Formula & Space group & Method & Unscreened plasma frequency [eV] & RMS Fermi velocity [×10⁵ m/s] & Product of electrical resistivity ρ and carrier mean free path λ [×10⁻¹⁶ Ω m²] & min. plasma freq. [eV] & Maximum plasma frequency [eV] & ρ$_{0λ}$ along the best axis [×10⁻¹⁶ Ω m²] \\
\hline
La$_2$YRh$_4$As$_3$ & P$\bar{4}$m2 & DFT (r2SCAN) & 1.92 & 2.37 & 34.2 & 1.34 & 2.16 & 26.5 \\